Computed values

With RPBE//rev-vdW-DF2, we obtain for the reaction Mo(N(CH3)2)* + H* → Mo* + HN(CH3)2* on Mo(321) (remark: this method puts whole depositions too far uphill) a reaction energy E_rxn, non-interacting separate adsorbates of 0.72 eV.
Calculations on the reaction [C4H9S]* + Ru(tmm)(CO)3 → [C4H9S]Ru(tmm)(CO)2* + CO (Ru(tmm)(CO)3 = tricarbonyl(trimethylenemethane)ruthenium) at a full inhibitor layer of butanethiol (bound by BuSH + OH* → C4H9S* + H2O; 3.1 per nm²) on non-crystalline Ta₂O₅ with 4.7 surface OH groups per square nanometer (simulation cell cross-section 1.27 nm²) with r2SCAN+rVV10 (remark: not checked against measurements; one patch of a glass that a learned potential made; the slab has a lower form) yield a ΔE, separated reactants → adsorbed products of 0.80 eV and a reaction energy including product desorption, relative to the separated reactants of 0.94 eV.
Calculations on the reaction H* + H* → H2(g) (recombinative desorption) at the two atoms of one dimer (Ge-H and Si-H) on otherwise clean Ge(001)-(2×1) surface (periodic surface cell, 2.56 nm²) with HSE06-D3(BJ)//r2SCAN+rVV10 (remark: not checked against measurements; other bonds change too; the surface rearranged as it relaxed) yield a net reaction energy to the desorbed, separated products of 1.53 eV, a surface reaction energy excluding product desorption of 1.44 eV and a desorption energy of the gas-phase product of 0.09 eV.
Calculations on the reaction O-H* + Mo(NMe2)4 → O-Mo(NMe2)3* + HNMe2 (Mo(NMe2)4 = tetrakis(dimethylamido)molybdenum) at a full inhibitor layer of acetic acid (bound by AcOH + OH* → C2H3O2* + H2O; 3.4 per nm²) on non-crystalline SiO₂ with 4.1 surface OH groups per square nanometer (simulation cell cross-section 1.45 nm²) with r2SCAN+rVV10 (remark: not checked against measurements; one patch of a glass that a learned potential made; the slab has a lower form) yield a ΔE, separated reactants → adsorbed products of -0.53 eV and a reaction energy including product desorption, relative to the separated reactants of -0.12 eV.